Task: estimate the LAK on r2SCAN geometries result for an O vacancy (charge +1; the missing O was bonded to 3 In; nearest metals In at 1.9 Å, In at 2.0 Å, In at 2.2 Å, Zn at 3.1 Å and In at 3.2 Å) in am-InGaZnO4 (remark: not checked against measurements; a learned potential made the glass; it may ionize in a larger cell; this form is never the stable one in HSE06).
Answer: rms width of the whole ESR spectrum from In, Ga and H hyperfine coupling 305.1 mT, standard deviation σ of the entire In, Ga and H hyperfine pattern in ESR after removing the nucleus with the largest contribution 37.0 mT and spin-density participation ratio normalised to a cell of about 170 atoms 0.053